DFT results

The (100) facet of Mg2NSc6 in Fm-3m (outermost layer Sc2Mg2, subsurface Sc4N and, on the other side, outermost layer Sc4N, subsurface Sc2Mg2) was studied in r2SCAN, where its averaged surface energy E_surf equals 1.24 J m-2 and its mean surface stress (fxx + fyy)/2 (tension positive) equals 0.7 N/m.
Within r2SCAN, the (01-12) surface of Nb2V3Cr in R-3m (ending in Nb over 2 V and, on the other side, ending in VCr over Nb) is found to have an averaged surface energy E_surf of 3.08 J m-2 and a mean surface stress (fxx + fyy)/2 (tension positive) of 2.5 N/m.